Calculated properties

Calculations on the gas-phase reaction SiH3(NEt2) + H2O → SiH3(OH) + HNEt2 with PBE0-D3(BJ) (remark: not checked against measurements; the barrier from the reactants' complex may be much higher) yield an activation enthalpy at 298 K (one step, from separated reactants) of 55.4 kJ/mol and an activation entropy at 298 K and 1 bar (one step, from separated reactants) of -169 J/(mol K).
With r2SCAN+rVV10, we obtain for NdAlO3 in the hexagonal 4H structure (no external stress) (remark: not checked against measurements; the 4H hexagonal cell's phonons weren't tested) an energy relative to the perovskite phase of 484.0 meV per formula unit.
With r2SCAN (VASP), we obtain for α-tantalum metal (remark: not checked against measurements) a ballistic conductance per area (across the (001) plane) of 1.77 ×10¹⁵ S/m², a ballistic conductance per area (across the (110) plane) of 1.71 ×10¹⁵ S/m², a ballistic conductance per area (across the (111) plane) of 1.71 ×10¹⁵ S/m² and a ballistic conductance per area (mean over all planes) of 1.73 ×10¹⁵ S/m².
Calculations on a vacant Al site at the Ca-terminated (100) surface of C15-phase Al2Ca (most stable termination, unreconstructed) with PBEsol (remark: not checked against measurements; its lowest form is Ca vacancy plus Ca on Al's site; this ideal face wouldn't be stable in equilibrium) yield an effective formation energy (against the bulk, stoichiometric crystal at 300 °C) of 0.41 eV.
With rev-vdW-DF2, we obtain for the band of the bend of SiH bonded to Ge and two Si (2 modes per cell) at the reacting site before the step SiH2Cl2(g) → SiH2Cl* + Cl* (at two bonded surface atoms (bare Ge and bare Ge)) on otherwise H-covered Si(110) (1.3 nm² cell) (remark: not checked against measurements) an infrared intensity (per cell, field normal to the surface) of 2.2 km/mol.
With PBEsol on r2SCAN geometries, we obtain for a substitutional Ru impurity at the N site (RuN) in ditantalum nitride in #162 (most favorable crystallographically distinct site) (remark: not checked against measurements) a solution energy (against bulk Ru and N2) of 7.66 eV.
Calculations on CH3Cl* dissociation into CH3* and Cl* on the Si-terminated C49-TiSi2(021) surface (a < c < b) with optB88-vdW//rev-vdW-DF2 (remark: not checked against measurements) yield a reaction energy (each species adsorbed separately) of -2.24 eV.
Calculations on a normal near-interfacial Si-Si bond (O added) in SiO2-on-Si(001) model 3 (d_int = 1.6 Å (in Si, from interface #1)) with TASK (remark: one site in one model; one charge is only metastable; the defect moves or rebonds away from this site; the same calculation in HSE06 missed its lab check) yield a transition level above valence band of Si (+2/0) of -0.89 eV.
With ωB97M-V//ωB97X-D3(BJ), we obtain for the gas-phase ion-pair formation e⁻ + ZrCl3(OiPr) → ZrCl3⁻ + OiPr⁺ (rearranged) + e⁻ (remark: not checked against measurements; a ground state's spin is unsure) a thermochemical threshold energy at 0 K of 9.21 eV.
With r2SCAN with HSE06 band edges, we obtain for the N interstitial (N(i)) in β-gallium(III) oxide (dopant-favourable growth limit, μ_N − μ_N(elemental) = -1.03 eV) (remark: a lower state may be missing; an unsure finite-size correction; not checked against measurements) a formation energy with Fermi level at valence band top (charge +3) of 0.37 eV.
With r2SCAN, we obtain for an O atom (bonded to 4 Zn; 2.73 Å from the defect) at interstitial H (charge -1; as H on metal; nearest metals Zn at 1.6 Å, Zn at 1.7 Å, Zn at 2.2 Å, Zn at 2.8 Å and Zn at 3.2 Å) in amorphous gallium-zinc oxide (1:5 Ga:Zn) (remark: such values missed their lab check; a learned potential made the glass; usually not the lowest form at this charge; includes a lasting rearrangement of the glass) a quadrupole coupling C_Q of ¹⁷O of -1.93 MHz and a field-gradient asymmetry η of 0.17.
With r2SCAN+rVV10, we obtain for an unsupported 4-cation-layer HfO2 (010) slab cleaved from the centrosymmetric orthorhombic Pbcn phase (indexed with a = 4.9 Å, b = 5.7 Å, c = 5.2 Å, no adsorbates) (remark: not checked against measurements; the k-mesh can miss a band edge) an electron affinity (from the bulk band edge, mean of both faces) of 2.51 eV.
Calculations on bis(cyclopentadienyl)ruthenium adsorbed on Cu2O(100) with bridging OH at an areal density of 5.6/nm², standing in for copper's native oxide (simulation cell cross-section 1.43 nm²) with HSE06-D3(BJ)//r2SCAN+rVV10 (remark: not checked against measurements) yield a molecular adsorption energy (negative if bound) of -0.94 eV.
With PBEsol ΔSCF on r2SCAN+rVV10 geometries, we obtain for a C atom (in CH3O3S; bonded to 3 H and S) of reacted MeSO3H (split into CH3O3S (on Si) and H (on N)) on non-crystalline Si3N4 functionalized with NH2 at 4.3 groups/nm² and NH at 4.3 groups/nm² (at a coverage of 0.86/nm²) (remark: not checked against measurements; one small patch, and a learned potential made the glass; the surface is metastable, as it has a lower form; other products may be lower) a core-level C 1s binding-energy shift (relative to C bonded to 3 H and S in gaseous MeSO3H) of -1.47 eV.
Calculations on gaseous AlCl2 (name: aluminium dichloride) with ωB97X-D3(BJ) yield a harmonic wavenumber (mode 1 of 3 in ascending order) of 150 cm-1, a harmonic wavenumber (mode 2 of 3 in ascending order) of 472 cm-1 and a harmonic wavenumber (mode 3 of 3 in ascending order) of 583 cm-1.
Calculations on a substitutional Cu impurity at the In site (CuIn) in c-indium(III) oxide (at the In site with 6 O neighbors (average distance 2.19 Å), spin moment 2 μB in the 0 charge state and 1 μB in the -1 charge state, with the 0 charge state in a metastable structure) with HISS (remark: the host also self-traps holes; such barriers missed their lab check, and real ones can be far lower) yield a Marcus capture barrier (hole capture at charge -1) of 0.04 eV.
With B3LYP-D4/C-PCM, we obtain for the aqueous cleavage of the Zn-O bond of Zn(OH)(H2O)2-OIn(OH)2(H2O) (a cluster model of an oxide of In, Ga, Zn or Sn, such as IGZO or ITO) by F⁻ (explicit solvation by 3 further H2O, 1 mol dm⁻³ etchant, mechanism in which the metal first coordinates the new ligand) (remark: this method missed its lab check; the metal has fewer neighbors than in many solids, so may react far more easily than its film; the metal may hold too few waters; ωB97M-V's barriers on metals are below measured ones; forms with a further bridge, which can be much lower, were left out) a Gibbs energy rise at 25 °C (between the two points that set ωB97M-V's barrier) of 33.8 kJ/mol.
With r2SCAN, we obtain for C in Fd-3m (in biaxial tension in (110), equal strains in the plane, free along its normal) an in-plane normal stress (along [001], at the highest stress, positive in tension) of 104.1 GPa, an in-plane normal stress (perpendicular to [001] in the plane, at the highest stress, positive in tension) of 82.2 GPa, a shortest C-C distance (among the unstrained crystal's neighbours, at the highest stress) of 1.56 Å and a longest C-C distance (among the unstrained crystal's neighbours, at the highest stress) of 1.84 Å.
Calculations on the aqueous half-reaction [V(OH)(H2O)5]²⁺ + e⁻ ⇌ [V(OH)(H2O)5]⁺ with PBE0-D3(BJ)/SMD//B3LYP-D4 with no outer waters and a literature proton hydration energy (remark: the same calculation in ωB97M-V/SMD missed its lab check; the method's mean absolute error on like measurements is 0.38 V) yield a standard reduction potential vs SHE of -0.51 V.
Calculations on the gas-phase reaction NiBr → Ni + Br with PBE0-D3(BJ) yield a Ni-Br distance to the leaving ligand in the reactant of 2.182 Å, a total Wiberg-Mayer bond order to the leaving ligand of 0.78, a relaxed force constant of the bond that breaks of 206 N/m, a Bader charge on the leaving ligand in the reactant of -0.49 e and an electronic dissociation energy to unrelaxed fragments of 334 kJ/mol.
Calculations on the gas-phase addition reaction of CrO2Cl2 with H2 giving Cr(OH)2Cl2 with PBE0-D3(BJ)//ωB97X-D3(BJ) (remark: not checked against measurements) yield an activation enthalpy at 298 K (from separated reactants, singlet path) of 109.3 kJ/mol.
With ωB97X-D3(BJ), we obtain for the reactant complex of the gas-phase ligand exchange TiCpCl3 + BH3 → TiHCpCl2 + BH2Cl (singlet) a B-Cl distance (bond that the reaction forms) of 2.21 Å and a B-Cl Mayer bond order (bond that the reaction forms) of 0.43.
Calculations on the product complex of the gas-phase ligand exchange Cu(acac)2 + SiH2Cl2 → Cu(acac)Cl + SiH2ClOC(CH3)(CHC(CH3)(O)) (doublet; acac: acetylacetonate) with ωB97X-D3(BJ) yield a Si-O distance (bond that the reaction forms) of 1.72 Å and a Si-O Mayer bond order (bond that the reaction forms) of 1.55.
With ωB97M-V//ωB97X-D3(BJ), we obtain for the gas-phase fragmentation of the rearranged RhH2Cl⁺ cation to Cl⁺ and neutral RhH2 (remark: not checked against measurements; a ground state's spin is unsure) a dissociation energy at 0 K of 6.88 eV.